Computed values

tetragonal CsNaPo (space group P4/nmm) | DFT-LDA (remark: without LO-TO splitting) | highest Γ-point phonon frequency 172 cm⁻¹
tetragonal Ti4NbGa3 (space group I4/mcm) | DFT (PBEsol) (remark: without LO-TO splitting) | highest Γ-point phonon frequency 301 cm⁻¹
trigonal HfZrCN (space group P3m1) | DFT (PBEsol) (remark: without LO-TO splitting) | highest Γ-point phonon frequency 692 cm⁻¹
TiRhCoZn (space group F-43m) | DFT (PBEsol) (remark: without LO-TO splitting) | highest Γ-point phonon frequency 250 cm⁻¹
NiZnAs (space group P4/nmm) | DFT (PBEsol) (remark: without LO-TO splitting) | highest Γ-point phonon frequency 256 cm⁻¹
cubic TiMnRuAl (space group F-43m) | PET-OMat-S (machine-learned potential) (remark: without LO-TO splitting) | highest Γ-point phonon frequency 327 cm⁻¹
tetragonal Ti4Ag3 (space group I4/mmm) | PET-OMat-S (machine-learned potential) (remark: without LO-TO splitting) | highest Γ-point phonon frequency 280 cm⁻¹
trigonal Hf2ZrC2N (space group P3m1) | DFT (PBEsol) (remark: without LO-TO splitting) | highest Γ-point phonon frequency 651 cm⁻¹
rhombohedral Ta2WMoO11 (space group R3m) | rVV10 (remark: without LO-TO splitting) | highest Γ-point phonon frequency 1022 cm⁻¹
Au8Ag (space group I4/mmm) | DFT (PBEsol) (remark: without LO-TO splitting) | highest Γ-point phonon frequency 146 cm⁻¹
monoclinic Zr2AlSi2 (space group C2/c) | DFT (PBEsol) (remark: without LO-TO splitting) | highest Γ-point phonon frequency 442 cm⁻¹
monoclinic PtAg3 (space group C2/m) | DFT (PBEsol) (remark: without LO-TO splitting) | highest Γ-point phonon frequency 192 cm⁻¹